Calculated properties

[rev-vdW-DF2] the reaction CHC(O)CHCO* → CC(O)CHCO* + H* on Ru(10-11) (remark: not checked against measurements): reaction energy (each species adsorbed separately) = -0.40 eV
[rev-vdW-DF2] clean Si(001)-(2×1) surface, band of the bend of SiH bonded to three Si (2 modes per cell) at the reacting site after the step SiH3CH3(g) → SiH2CH3* + H* (at neighbouring atoms of two dimers in one row (bare Si and bare Ge)), 2.4 nm² cell (remark: the product may have lower forms): harmonic wavenumber (intensity-weighted mean) = 597 cm-1
[dielectric-dependent range-separated hybrid r²SCAN] BiOCl (monolayer, free-standing), defect: V_Cl: most stable charge with Fermi level in mid gap = 1 e, highest stable charge = 1 e, lowest stable charge = -2 e
[transition-state theory on r²SCAN+rVV10] hydroxylated monoclinic ZrO2(-111) with 4.5 bridging OH nm⁻², reaction Mo(C6H6)2 → Mo(C6H6)* + C6H6, 1.33 nm² cell, gas at 10 Pa (remark: this method missed its lab check on sticking probabilities; a lower path may exist; a structure isn't fully relaxed; from a constrained structure, not a true saddle; with estimated vibrations): log10 of the net rate per site in s⁻¹, ignoring competing reactions (150 °C) = -18.0, log10 of the net rate per site in s⁻¹, ignoring competing reactions (250 °C) = -14.6, log10 of the net rate per site in s⁻¹, ignoring competing reactions (350 °C) = -12.3, log10 of the net rate per site in s⁻¹, ignoring competing reactions (450 °C) = -10.6
[r²SCAN-D4//rev-vdW-DF2] solid In(Me)3, molecular crystal, space group P42/n, 8 formula units per primitive cell (remark: the same calculation in rev-vdW-DF2 missed its lab check on differences between like compounds; melting and decomposition are ignored; this method overstates metal-organics' vapor pressures, on average over tenfold; the crystal has an imaginary mode; a very soft mode may overstate the entropy and pressure): log10 of the vapor pressure in Pa (-75 °C) = -3.0, log10 of the vapor pressure in Pa (-25 °C) = 0.6, log10 of the vapor pressure in Pa (25 °C) = 2.9, sublimation temperature at a vapor pressure of 1 Torr = 279 K
[r²SCAN-D4/SMD//B3LYP-D4] hydrolysis of the Si–O bond in the SiO2 cluster model Si(OH)3-OSiH3 by H2O in aqueous solution, no further explicit waters, etchant at 1 mol/L, associative path (remark: this method missed its lab check; the change with temperature is unreliable): log10 of the Eyring rate per bond in s⁻¹ (80 °C, in pure water) = -7.8, log10 of the Eyring rate per bond in s⁻¹ (160 °C, in pure water) = -5.0
[HSE06 (relaxed in HSE06)] V_O+H complex in a-InZnO with In:Zn = 5:1, mean over sites (remark: a learned potential made the glass; not checked against measurements): reaction energy per H of filling the vacancy from H2 gas (negative if favourable) (charge +2 when empty and +1 when filled, Fermi level at the conduction band minimum) = -0.02 eV, reaction energy per H of filling the vacancy from H2 gas (negative if favourable) (charge 0 when empty and +1 when filled, Fermi level at the conduction band minimum) = -0.81 eV
[DFT (r2SCAN)] amorphous In-Zn oxide (In:Zn = 1:1), O atom (bonded to 4 In; 2.58 Å from the defect) at an O vacancy (charge 0; the missing O was bonded to 3 In and 1 Zn; nearest metals Zn at 1.9 Å, In at 2.1 Å, In at 2.2 Å, In at 2.7 Å and Zn at 3.3 Å) (remark: such values missed their lab check; a learned potential made the glass; the structure isn't a minimum in HSE06; it may ionize in a larger cell): quadrupole coupling C_Q of ¹⁷O = 3.23 MHz, field-gradient asymmetry η = 0.15